Li$_{2}$AgTaO$_{4}$ (P-6m2) by PET-MAD-S 1.6 (machine-learned potential) => lowest zone-center optical phonon frequency (negative if imaginary) -94.69 1/cm
Pd2IrPtGe4 (Pm) by MACE-MPA-0 (machine-learned potential) => lowest zone-center optical phonon frequency (negative if imaginary) 64.90 1/cm